First-principles data

RPBE//r²SCAN+rVV10 run on bare NiSi(010), in the setting Pnma, whose b is the shortest axis, reaction MoO2Cl2 → MoOCl2* + O*, 1.13 nm² cell (remark: r2SCAN+rVV10 missed its lab check on barriers; a structure isn't fully relaxed; includes a rearrangement of the surface; other bonds change too; the adsorbed molecule has a nearly broken bond; the slab has a lower form) finished: activation barrier from the adsorbed state = 1.59 eV
transition-state theory on HSE06-D3(BJ)//r²SCAN+rVV10 run on amorphous SiO₂ surface with an OH density of 4.1 nm⁻², reaction [C8H18O3P]* + Mo(CO)6 → [C8H18O3P]Mo(CO)5* + CO at a full inhibitor layer of octylphosphonic acid (bound by OctPO3H2 + OH* → PC8H18O3* + H2O; 4.1 per nm²), cell footprint 1.45 nm², gas pressure set to 10 Pa (remark: not checked against measurements; a higher saddle may lie on the way; one patch of a glass that a learned potential made; the slab has a lower form; with estimated vibrations) finished: lg(r_net / s⁻¹) per site, competing pathways excluded, T = 150 °C = -35.0, lg(r_net / s⁻¹) per site, competing pathways excluded, T = 250 °C = -28.4, lg(r_net / s⁻¹) per site, competing pathways excluded, T = 350 °C = -23.9
transition-state theory on HSE06-D3(BJ)//r²SCAN+rVV10 run on amorphous MoO3 with 4.1 OH per nm² (a model of molybdenum's native oxide), carrying the product of Mo(MeCp)(CO)2(NO) → Mo(MeCp)(CO)(NO)* + CO, reaction Mo(MeCp)(CO)(NO)* + H2 → MoH(CO)(NO)* + MeCpH, 1.46 nm² cell, gas at 10 Pa (remark: not checked against measurements; its electronic state is in doubt; one patch of a glass that a learned potential made; the precursor's own reaction is doubtful) finished: Ea,des of the gaseous product at 250 °C (Arrhenius) = 1.04 eV, log10 of the desorption rate constant of the gaseous product in s⁻¹ at 250 °C = 7.9
HSE06-D3(BJ)//r²SCAN+rVV10 run on rutile SnO₂(110) terminated by 4.7 terminal and 4.7 bridging OH groups per nm², reaction Mo(CO)6 → Mo(CO)5* + CO, 1.29 nm² supercell (remark: r2SCAN+rVV10 missed its lab check on barriers; sensitive to the slab's thickness) finished: activation barrier from the adsorbed state = 1.30 eV, transition-state energy referenced to the reactants at infinite separation = 0.79 eV
optB88-vdW//r²SCAN+rVV10 run on TiN(111), with a full layer of O in the places of the next N, and H on one O in three, reaction O-[C6H11]* + Ru(EtCp)2 → O-Ru(EtCp)* + [C6H11]EtCp (Ru(EtCp)2 = bis(ethylcyclopentadienyl)ruthenium) at a full inhibitor layer of 3-hexyne (bound by hexyne + H* → C6H11*; 3.1 per nm²), 1.62 nm² cell (remark: not checked against measurements; from a constrained structure, not a true saddle; other bonds change too) finished: transition-state energy referenced to the reactants at infinite separation = 6.10 eV, activation barrier from the adsorbed state = 6.93 eV
transition-state theory on r²SCAN+rVV10 run on Ru(0001), with a quarter layer of O in hcp hollows (2×2), reaction Hf(MeCp)2Me(OMe) → Hf(MeCp)2(OMe)* + Me* (Hf(MeCp)2Me(OMe) = methoxo(methyl)bis(methylcyclopentadienyl)hafnium), 1.01 nm² cell, gas at 10 Pa (remark: this method missed its lab check on sticking probabilities; a lower path may exist; crowded by its periodic images; the product can fall back, so it assumes a further step that takes 1 s) finished: lg(r_net / s⁻¹) per site, competing pathways excluded, T = 150 °C = 4.1, lg(r_net / s⁻¹) per site, competing pathways excluded, T = 250 °C = 4.1, lg(r_net / s⁻¹) per site, competing pathways excluded, T = 350 °C = 4.0, lg(r_net / s⁻¹) per site, competing pathways excluded, T = 450 °C = 3.5
transition-state theory on optB88-vdW//r²SCAN+rVV10 run on clean (111) surface of platinum, reaction Ru(cymene)(chd) → Ru(chd)* + cymene* (Ru(cymene)(chd) = (1,3-cyclohexadiene)(p-cymene)ruthenium), cell footprint 1.07 nm², gas pressure set to 10 Pa (remark: r2SCAN+rVV10 missed its lab check on sticking probabilities; crowded by its periodic images; from a constrained structure, not a true saddle; its electronic state is in doubt; the adsorbed molecule has a nearly broken bond; with estimated vibrations) finished: activation energy of the reaction from the adsorbed state, from the local Arrhenius slope at 250 °C = 0.35 eV, log10 of the first-order rate constant for reaction of the adsorbed species, in s⁻¹, at 250 °C = 9.2, log10 of the forward rate per site in s⁻¹ at 250 °C, ignoring the reverse reaction = 4.1
transition-state theory on HSE06-D3(BJ)//r²SCAN+rVV10 run on Si(100)-(2×1), with one OH and one H on each dimer, and every OH on the same side of the row, reaction Si-H* + MoCl5 → Si-Cl* + MoHCl4 at a full inhibitor layer of (dimethylamino)trimethylsilane (bound by SiMe3(NMe2) + H* → SiC3H9* + C2H7N; 3.4 per nm²), 1.18 nm² cell, gas at 10 Pa (remark: not checked against measurements; from a constrained structure, not a true saddle; its electronic state is in doubt; the final products' energy is unknown; with estimated vibrations) finished: lg(r_net / s⁻¹) per site, competing pathways excluded, T = 250 °C = -28.5, lg(r_net / s⁻¹) per site, competing pathways excluded, T = 400 °C = -22.3, lg(r_net / s⁻¹) per site, competing pathways excluded, T = 550 °C = -18.2
transition-state theory on ωB97M-V//r²SCAN+rVV10 run on amorphous HfO₂ with a surface F density of 6.7 nm⁻², HfCl4 adsorbed, 1.19 nm² supercell (remark: not checked against measurements; includes a rearrangement of the surface; one patch of a glass that a learned potential made; the slab has a lower form) finished: activation energy for molecular desorption from the Arrhenius equation at 250 °C = 1.95 eV, log10 of the rate coefficient for molecular desorption in s⁻¹ at 150 °C = -5.7, log10 of the rate coefficient for molecular desorption in s⁻¹ at 250 °C = -1.2, log10 of the rate coefficient for molecular desorption in s⁻¹ at 350 °C = 1.8, log10 of the rate coefficient for molecular desorption in s⁻¹ at 450 °C = 3.9
r²SCAN+rVV10 run on distorted bare cubic TaN(100) surface, tetrakis(dimethylamido)hafnium adsorbed on a full inhibitor layer of aniline (bound by aniline → C6H6N* + ½ H2; 3.9 per nm²), 1.54 nm² supercell (remark: its electronic state is in doubt; the ideal slab's distortion is peculiar to this cell) finished: d_min(Hf_molecule–H_inhibitor) = 3.29 Å, height of the precursor Hf atom above the topmost heavy atom of the undisturbed layer = 3.1 Å, net Bader charge of the adsorbed molecule = 0.00 e
r²SCAN+rVV10 run on Si₀.₅Ge₀.₅(100) surface with each dimer's Si bearing OH and its Ge bearing H, on alternate sides of the dimer row, MoOCl4 adsorbed, 1.22 nm² supercell (remark: not checked against measurements; an electron probably moves on adsorption; one random arrangement of the alloy) finished: energy of molecular adsorption, with negative values meaning bound = -1.79 eV
HSE06-D3(BJ)//r²SCAN+rVV10 run on wurtzite-phase ZnO(0001) hydroxylated to a coverage of 5.6 bridge-bonded OH per nm², reaction O-H* + HfCp(NMe2)3 → O-Hf(C5H5)(NMe2)2* + HNMe2 (HfCp(NMe2)3 = (cyclopentadienyl)tris(dimethylamido)hafnium), 1.08 nm² supercell (remark: not checked against measurements; other bonds change too; the polar slab has an unscreened field) finished: E(adsorbed products) − E(separated reactants) = -2.73 eV, reaction energy from the separated reactants to the separated products = -2.50 eV, gaseous product desorption energy = 0.23 eV
transition-state theory on r²SCAN+rVV10 run on clean (100) surface of copper, reaction MoCl5 → MoCl4* + Cl* at a full inhibitor layer of (dimethylamino)trimethylsilane (bound by SiMe3(NMe2) → SiC5H14N* + ½ H2; 2.0 per nm²), less one molecule per cell,, cell footprint 1.01 nm², gas pressure set to 10 Pa (remark: not checked against measurements; with estimated vibrations) finished: activation energy of the reaction from the adsorbed state, from the local Arrhenius slope at 400 °C = 0.48 eV, log10 A (s⁻¹), reaction from the adsorbed state, 400 °C = 13.2, log10 of the first-order rate constant for reaction of the adsorbed species, in s⁻¹, at 400 °C = 9.6, log kb (base 10, backward reaction, s⁻¹) at 400 °C = 10.9, log10 of the forward rate per site in s⁻¹ at 400 °C, ignoring the reverse reaction = 4.1
transition-state theory on ωB97M-V//r²SCAN+rVV10 run on a-Ta₂O₅ at 4.7 OH nm⁻² with surface-bound O-Ru(EtCp)* from the Ru(EtCp)(pyrrolyl) + O-H* ligand-exchange step with pyrrole elimination, reaction Ru(EtCp)* + H2 → RuH* + EtCpH, cell footprint 1.27 nm², gas pressure set to 10 Pa (remark: not checked against measurements; a lower path may exist; one patch of a glass that a learned potential made; the slab has a lower form) finished: activation energy of the reaction from the adsorbed state, from the local Arrhenius slope at 250 °C = 1.70 eV, log10 of the first-order rate constant for reaction of the adsorbed species, in s⁻¹, at 250 °C = -3.8, log kb (base 10, backward reaction, s⁻¹) at 250 °C = 5.0, log10 of the forward rate per site in s⁻¹ at 250 °C, ignoring the reverse reaction = -10.6
rev-vdW-DF2//r²SCAN+rVV10 run on clean (110) surface of tungsten, reaction Ru(tmm)(CO)3 → C7H5O3Ru* + H* (by C-H scission; Ru(tmm)(CO)3 = tricarbonyl(trimethylenemethane)ruthenium) at a full inhibitor layer of ethanol (bound by EtOH → C2H5O* + ½ H2; 6.7 per nm²), 1.48 nm² supercell (remark: not checked against measurements; the inhibitors move aside, over an unknown barrier; the top may be a constrained point on the way into the layer) finished: transition-state energy referenced to the reactants at infinite separation = 2.79 eV, ΔETS = ETS(with inhibitor) − ETS(without inhibitor), best site on each surface = 7.79 eV
transition-state theory on rev-vdW-DF2//r²SCAN+rVV10 run on hydroxylated monoclinic ZrO2(-111), with 4.5 bridging OH per nm², carrying the product of O-H* + Mo(NMe2)4 → O-Mo(NMe2)3* + HNMe2, reaction Mo(NMe2)3* + H2 → MoH(NMe2)2* + HNMe2 (with further changes of bonds), cell footprint 1.33 nm², gas pressure set to 10 Pa (remark: not checked against measurements; a barrierless path may exist; the precursor's own reaction is doubtful) finished: log10 of the reactive sticking probability at 250 °C = -11.4
transition-state theory on rev-vdW-DF2//r²SCAN+rVV10 run on clean (110) surface of molybdenum, MoO2Cl2 adsorbed on a full inhibitor layer of (dimethylamino)dimethyl(3,3,3-trifluoropropyl)silane (bound by SiMe2(C2H4CF3)(NMe2) → SiC7H15NF3* + ½ H2; 2.0 per nm²), 1.54 nm² supercell (remark: not checked against measurements; the adsorbed precursor is ionized, so this holds only at about one per cell; with estimated vibrations) finished: activation energy for molecular desorption from the Arrhenius equation at 400 °C = 0.56 eV, log10 of the rate coefficient for molecular desorption in s⁻¹ at 250 °C = 11.0, log10 of the rate coefficient for molecular desorption in s⁻¹ at 400 °C = 12.2, log10 of the rate coefficient for molecular desorption in s⁻¹ at 550 °C = 13.0
transition-state theory on optB88-vdW//r²SCAN+rVV10 run on amorphous Si₃N₄ with surface densities of 4.3 NH₂ and 4.3 NH per nm², HfCl4 adsorbed on a full inhibitor layer of octylphosphonic acid (bound by OctPO3H2 + NH2* → PC8H18O3* + NH3; 4.3 per nm²), 1.16 nm² supercell (remark: not checked against measurements; one patch of a glass that a learned potential made; the slab has a lower form; with estimated vibrations) finished: log10 of the rate coefficient for molecular desorption in s⁻¹ at 150 °C = 11.0, log10 of the rate coefficient for molecular desorption in s⁻¹ at 250 °C = 12.1, log10 of the rate coefficient for molecular desorption in s⁻¹ at 350 °C = 12.8
transition-state theory on rev-vdW-DF2//r²SCAN+rVV10 run on clean (0001) surface of cobalt, reaction C4H10O3P* + H2O → BuPO3H2 + OH* at a full inhibitor layer of butylphosphonic acid (bound by BuPO3H2 → PC4H10O3* + ½ H2; 5.4 per nm²), cell footprint 1.47 nm², gas pressure set to 10 Pa (remark: r2SCAN+rVV10 missed its lab check on layers' densities and losses; a lower path may exist; a structure isn't fully relaxed) finished: activation energy of the reaction from the adsorbed state, from the local Arrhenius slope at 250 °C = 0.85 eV, log10 of the first-order rate constant for reaction of the adsorbed species, in s⁻¹, at 250 °C = 4.8, log kb (base 10, backward reaction, s⁻¹) at 250 °C = 9.1, log10 of the reactive sticking probability at 250 °C = -13.2
optB88-vdW//r²SCAN+rVV10 run on wurtzite-type CoO(0001) surface with a bridging OH coverage of 5.7 nm⁻² (model of the native oxide of Co), reaction MoO2Cl2 → MoO2Cl* + Cl* at a full inhibitor layer of butanethiol (bound by BuSH + OH* → C4H9S* + H2O; 5.7 per nm²), less one molecule per cell,, 1.40 nm² supercell (remark: not checked against measurements; a product has no bond to the surface, and might desorb; a surface atom is drawn up, over an unknown barrier; this method nearly closes the oxide's gap) finished: E(adsorbed products) − E(separated reactants) = -1.20 eV
optB88-vdW//r²SCAN+rVV10 run on bare WC(0001), ending in W, reaction MoO2Cl2 → MoO2Cl* + Cl* at a full inhibitor layer of (dimethylamino)trimethylsilane (bound by SiMe3(NMe2) → SiC4H12N* + CH3*; 1.1 per nm²), 0.88 nm² cell (remark: not checked against measurements) finished: E(adsorbed products) − E(separated reactants) = -4.40 eV
transition-state theory on optB88-vdW//r²SCAN+rVV10 run on bare Ir(111), reaction Ru(tmm)(CO)3 → C7H5O3Ru* + H* (by C-H scission; Ru(tmm)(CO)3 = tricarbonyl(trimethylenemethane)ruthenium) at a full inhibitor layer of aniline (bound by aniline → aniline*; 1.3 per nm²), 1.59 nm² cell, gas at 10 Pa (remark: not checked against measurements; other bonds change too; with estimated vibrations) finished: log kb (base 10, backward reaction, s⁻¹) at 250 °C = 9.3, log10 of the reactive sticking probability at 250 °C = 0.0
rev-vdW-DF2//r²SCAN+rVV10 run on AlN(0001), with NH2 on three in four of the top Al atoms and NH3 on the rest, carrying the product of Ru(PhEt)(Et-chd) → Ru(PhEt)* + Et-chd, reaction Ru(PhEt)* + H2 → Ru(H2)* + PhEt (with the co-reactant's H-H bond parted), 1.00 nm² cell (remark: not checked against measurements; the polar slab has an unscreened field; the precursor's own reaction is doubtful) finished: reaction energy from the separated reactants to the separated products = 0.91 eV
transition-state theory on r²SCAN+rVV10 run on bare C54-TiSi2(001), reaction Hf(MeCp)2Me(OMe) → C14H19HfO* + H* (by C-H scission; Hf(MeCp)2Me(OMe) = methoxo(methyl)bis(methylcyclopentadienyl)hafnium), 1.57 nm² cell, gas at 10 Pa (remark: this method missed its lab check on sticking probabilities; a lower, reacted state exists; assumes that the H is carried off; the saddle may be that of another motion; the slab has a lower form; with estimated vibrations) finished: lg(r_net / s⁻¹) per site, competing pathways excluded, T = 150 °C = 4.1, lg(r_net / s⁻¹) per site, competing pathways excluded, T = 250 °C = 4.1, lg(r_net / s⁻¹) per site, competing pathways excluded, T = 350 °C = 4.0, lg(r_net / s⁻¹) per site, competing pathways excluded, T = 450 °C = 4.0